PBEsol run on PdMoS4 (No. 74) finished: N(E) within ~0.4 eV of EF = 0.594 states/eV per atom
PBE run on FeNiSn2 (No. 191), at 12 GPa finished: N(E) within ~0.4 eV of EF = 0.703 states/eV per atom, spin polarization ratio near the Fermi energy = -28.40 %, largest atomic spin magnetic moment = 1.523 μB
LDA run on Cu15Al4 (No. 123) finished: N(E) within ~0.4 eV of EF = 0.303 states/eV per atom
PBEsol run on LiMg6MnO8 (P4/mmm), +2% biaxial strain in the (100) plane finished: N(E) within ~0.4 eV of EF = 0.045 states/eV per atom, largest atomic spin magnetic moment = 3.192 μB, total energy per atom referenced to zero strain = 6.571 meV atom⁻¹, direction-averaged in-plane stress σip (positive for tension) = 5.409 GPa
PW91 run on ordered Fe2As0.5P0.5 (No. 99) finished: N(E) within ~0.4 eV of EF = 1.006 states/eV per atom, largest atomic spin magnetic moment = 2.111 μB
PBE run on In3PSb2 (No. 69) (remark: doubtful: the cell's symmetry or starting geometry may have kept it from a lower structure) finished: N(E) within ~0.4 eV of EF = 0.553 states/eV per atom
LDA run on Ta7NbC2N2 (No. 6), -3.6% biaxial strain in the (010) plane, other dimensions held finished: N(E) within ~0.4 eV of EF = 0.347 states/eV per atom
MS2 run on FeNiB2 (No. 74) finished: N(E) within ~0.4 eV of EF = 0.390 states/eV per atom, spin polarization ratio near the Fermi energy = -24.72 %, largest atomic spin magnetic moment = 0.990 μB
PBE run on TaNb2N3 (No. 65) finished: N(E) within ~0.4 eV of EF = 0.478 states/eV per atom
LDA (VWN) run on CoGe2 (No. 64), +1% biaxial strain in the (001) plane finished: N(E) within ~0.4 eV of EF = 0.430 states/eV per atom
r²SCAN+rVV10 run on YBCO (YBa2Cu3O7) finished: N(E) within ~0.4 eV of EF = 0.249 states/eV per atom
optB88-vdW run on ZrTi5N6 (No. 12) finished: N(E) within ~0.4 eV of EF = 0.427 states/eV per atom
LDA run on VW2N3 (No. 155), R32 order with 67% unlike pairs finished: N(E) within ~0.4 eV of EF = 0.488 states/eV per atom
PBEsol run on Ni9Al2Ge (No. 123), +0.75% biaxial strain in the (100) plane (remark: doubtful) finished: N(E) within ~0.4 eV of EF = 0.778 states/eV per atom, spin polarization ratio near the Fermi energy = -23.12 %
PBEsol run on MnFe2Pt4Ni5 (No. 99), -1.5% uniaxial strain along [001] finished: N(E) within ~0.4 eV of EF = 0.917 states/eV per atom, spin polarization ratio near the Fermi energy = -32.68 %, largest atomic spin magnetic moment = 3.425 μB, total energy per atom referenced to zero strain = 1.477 meV atom⁻¹, uniaxial stress σ (positive in tension) = -2.466 GPa
LDA+SOC run on Au3Cu5Sn8 (No. 6) finished: N(E) within ~0.4 eV of EF = 0.329 states/eV per atom
LDA run on HfZrS3O (No. 38) finished: N(E) within ~0.4 eV of EF = 0.071 states/eV per atom
PBE run on Sc2FeO3S (P-6m2), spins ferromagnetic finished: N(E) within ~0.4 eV of EF = 0.203 states/eV per atom, spin polarization ratio near the Fermi energy = -60.22 %, largest atomic spin magnetic moment = 3.412 μB
GFN1-xTB (tight binding) run on ordered Ta0.25Nb0.75S2 (No. 10) (remark: doubtful: this method may have relaxed the cell to another structure than the given one) finished: N(E) within ~0.4 eV of EF = 1.145 states/eV per atom
PW91 run on Rh3Te8 (R-3), -2.25% uniaxial strain along [1-100], other dimensions held finished: N(E) within ~0.4 eV of EF = 0.359 states/eV per atom, total energy per atom referenced to zero strain = 4.984 meV atom⁻¹, uniaxial stress σ (positive in tension) = -2.902 GPa
r²SCAN+rVV10 run on GaBNP (Amm2), on the lattice of AlBNP (remark: doubtful) finished: N(E) within ~0.4 eV of EF = 0.091 states/eV per atom
r2SCAN run on Ti3VSi8 (No. 38) finished: N(E) within ~0.4 eV of EF = 0.334 states/eV per atom
LAK run on MnFe2Pt3Ni6 (No. 25), +3.6% biaxial strain in the (100) plane, other dimensions held finished: N(E) within ~0.4 eV of EF = 0.443 states/eV per atom, spin polarization ratio near the Fermi energy = -38.47 %, largest atomic spin magnetic moment = 3.939 μB
r2SCAN run on In2Al4N3Sb3 (No. 156), on the lattice of Ga2Al4N3Sb3 finished: N(E) within ~0.4 eV of EF = 0.255 states/eV per atom